Calculated properties

zircon-type HfSiO<sub>4</sub>, manganese interstitial defect
functional: DFT-r2SCAN
remark: a lower state may be missing
μ_Mn in the PAW sphere at defect charge state q = 0: 3.17 Bohr magnetons
μ_Mn in the PAW sphere at defect charge state q = -1: 2.10 Bohr magnetons
μ_Mn in the PAW sphere at defect charge state q = -2: 1.24 Bohr magnetons